Simulation summary

Calculations on wurtzite-structure GaN containing 8.33 at.% strontium and 8.33 at.% zirconium relative to total cations (0 GPa, Ga40Sr4Zr4N48 quasirandom supercell, single configuration) with DFT (r2SCAN) (remark: the same calculation in r2SCAN+rVV10 missed its lab check) yield an optical dielectric constant normal to the c-axis of 5.84 and an extraordinary component of the high-frequency dielectric tensor, E ∥ c of 6.02.

Calculations on wurtzite-structure GaN containing 16.7 at.% beryllium and 16.7 at.% germanium relative to total cations (0 GPa, Ga32Be8Ge8N48 quasirandom supercell, single configuration) with hybrid DFT (HSE06) (remark: the same calculation in r2SCAN+rVV10 missed its lab check) yield an optical dielectric constant normal to the c-axis of 5.03 and an extraordinary component of the high-frequency dielectric tensor, E ∥ c of 5.19.

Calculations on wurtzite-structure GaN containing 8.33 at.% zinc and 8.33 at.% hafnium relative to total cations ((0001)-oriented film at +2% biaxial strain, single Ga40Zn4Hf4N48 special quasirandom structure) with r²SCAN+rVV10 (remark: this method missed its lab check) yield an optical dielectric constant normal to the c-axis of 5.80 and an extraordinary component of the high-frequency dielectric tensor, E ∥ c of 5.91.

Calculations on Sr-doped wurtzite Zn0.67Mg0.33O with Sr on 16.7% of cation sites (0 GPa, Zn24Mg16Sr8O48 quasirandom supercell, single configuration) with hybrid DFT (HSE06) (remark: the same calculation in r2SCAN+rVV10 missed its lab check) yield an optical dielectric constant normal to the c-axis of 3.30 and an extraordinary component of the high-frequency dielectric tensor, E ∥ c of 3.33.

Calculations on wurtzite ZnO with Li on 4.17% of the cation sites and compensating vacancies on 2.08% of the O sites (stress-free, one quasi-random Zn46Li2O47 cell) with DFT (r2SCAN) (remark: the same calculation in r2SCAN+rVV10 missed its lab check) yield an optical dielectric constant normal to the c-axis of 4.26 and an extraordinary component of the high-frequency dielectric tensor, E ∥ c of 4.30.

With DFT (r2SCAN), we obtain for wurtzite-structure GaN containing 8.33 at.% calcium and 8.33 at.% titanium relative to total cations ((0001)-oriented film at 0% biaxial strain, single Ga40Ca4Ti4N48 special quasirandom structure) (remark: the same calculation in r2SCAN+rVV10 missed its lab check) an optical dielectric constant normal to the c-axis of 5.76 and an extraordinary component of the high-frequency dielectric tensor, E ∥ c of 5.99.